Simulation summary

* CuLi₂ (R3m): DFT-PBE volume 14.2 Å3/atom
* GeSi9C2 (P3m1), +0.75% biaxial strain in the (0001) plane: DFT-PBE volume 17.8 Å3/atom
* cristobalite-type BPO₄ (I4̄): DFT-PBEsol (remark: without LO-TO splitting) top zone-centre optical mode 1099 1/cm
* anti-NiAs-type NbN: DFT (LDA) near-Fermi-level density of states (DOS, window half-width ≈ 0.2 eV) 0.209 states/eV per atom, mean Fermi velocity ⟨vF⟩ 4.522 10⁵ m/s
* NbTa₂K₃O₉ (P3̄m1): SevenNet-l3i5 (machine-learned potential) formation energy from the elements -2.59 eV atom⁻¹
* In₅PAs₄ (R3m): DFT-PBEsol formation energy from the elements -0.19 eV atom⁻¹
* NiPdSi₂ (Pmn2₁), under biaxial strain of -2.4% in the (010) plane: DFT-PBEsol near-Fermi-level density of states (DOS, window half-width ≈ 0.2 eV) 0.294 states/eV per atom, E(ε) − E(0) 12.73 meV per atom, ⟨σ∥⟩ (tension positive) -5.930 GPa
* BN (Fmm2), under biaxial strain of -1.2% in the (010) plane: rev-vdW-DF2 minimum optical phonon frequency ω_min at the Γ point (imaginary modes negative) 737.4 1/cm
* MnCd2S3 (I-4m2): optB86b-vdW net spin moment 0.00 μ_B/atom
* NaLiTa2O6 (R3), -4.5% uniaxial strain along [11-20], other dimensions held: DFT-PBE (remark: doubtful) E(ε) − E(0) 17.49 meV per atom
* ZnMgPF (P6̄m2): PBE+D3 minimum optical phonon frequency ω_min at the Γ point (imaginary modes negative) 100.2 1/cm
* Cu₅Ni₃Pt₂ (C2/m): EAM (force field) (remark: without LO-TO splitting) top zone-centre optical mode 289 1/cm
* FeNi2 (Cmmm): DFT-PBE near-Fermi-level density of states (DOS, window half-width ≈ 0.4 eV) 0.898 states/eV per atom, degree of spin polarisation around EF -59.40 %, largest local magnetic moment (spin contribution) 2.756 μ_B, ΔE relative to the I4/mmm configuration -17.89 meV per atom
* Al₄Ni₃ (C2/m), uniaxial strain ε = +1% along [010]: DFT-PBEsol near-Fermi-level density of states (DOS, window half-width ≈ 0.2 eV) 0.502 states/eV per atom, E(ε) − E(0) 0.409 meV per atom, uniaxial stress (tension positive) 0.969 GPa
* SiGe (P-6m2), +0.8% biaxial strain in the (10-10) plane: CHGNet 0.3.0 (machine-learned potential) volume 22.2 Å3/atom
* Sc₂SnSe₄, isolated sheet: hybrid DFT (HSE06) (remark: doubtful) ionization energy 5.48 eV
* Ti₂SrBaO₆ (Fm3̄m): r2SCANh (remark: doubtful: the cells may differ in a second way, such as a distortion that only some of them made, so their differences needn't come from the stated change) computed E_gap 2.97 eV; vs experiment: Ba0.5Sr0.5TiO3 (alloy, Pm-3m): optical gap 3.96 eV (film)
* TaMoP2Cl2 (P-6m2): r2SCAN+rVV10 near-Fermi-level density of states (DOS, window half-width ≈ 0.2 eV) 0.627 states/eV per atom
* GeSi2N4 (P21/m), +2% biaxial strain in the (001) plane, other dimensions held: vdW-DF effective mass of electrons 0.50 m_e
* TaNbSi₂ (Pmm2), uniaxial strain ε = -3% along [001]: DFT-PBEsol volume 15.4 Å3/atom
* TaVC₂ (P4/mmm): SevenNet-l3i5 (machine-learned potential) bulk modulus 318 GPa
* fcc Rh: PET-MAD-S 1.6 (machine-learned potential) longitudinal wave velocity of the polycrystalline aggregate 5.916 km s⁻¹, transverse wave speed cT in a polycrystalline solid 3.444 km s⁻¹, Debye temperature (elastic) 474.8 K; vs experiment: longitudinal speed of sound 6190 m/s (fcc, 293 K), transverse speed of sound 3470 m/s, Debye temperature 480 K (low-temperature value)
* CdCaGeP₂ (P6₃mc), uniaxial strain ε = +2% along [112̄0]: DFT-PBEsol mean strain normal to the load axis -0.854 %
* V₂CaBaO₆ (P6̄m2): DFT (r2SCAN) net spin moment 0.01 μ_B/atom
* CuCo (P6̄m2), +2.25% biaxial (101̄0) strain at constant perpendicular cell length: DFT-PBEsol (remark: doubtful) E(ε) − E(0) 12.60 meV per atom
* TiHf₄C₅ (Immm), under biaxial strain of -1.6% in the (100) plane: DFT (r2SCAN) near-Fermi-level density of states (DOS, window half-width ≈ 0.2 eV) 0.122 states/eV per atom, E(ε) − E(0) 11.73 meV per atom, ⟨σ∥⟩ (tension positive) -9.892 GPa
* orthorhombic CaCl2 (Pnnm): DFT (LDA) computed E_gap 5.18 eV; vs experiment: band gap 10.5 eV (single crystal, XPS and quantum yield)
* SnLa₂SrO₆ (P2₁/c), external pressure of 3 GPa: SevenNet-0 (machine-learned potential) volume 15.5 Å3/atom
* FeMnRb₆O₅ (Cm): PBE+U largest local magnetic moment (spin contribution) 4.420 μ_B
* Ti₃ZrSi₃Ge (Pm): DFT-PBEsol volume 15.5 Å3/atom
* Ti₂ScKO₆ (P4/mmm): DFT-PBEsol volume 11.2 Å3/atom
* AlInSe₃ (P6₃/mmc), fixed YAlSe₃ cell: DFT-PBEsol (remark: doubtful) near-Fermi-level density of states (DOS, window half-width ≈ 0.2 eV) 0.021 states/eV per atom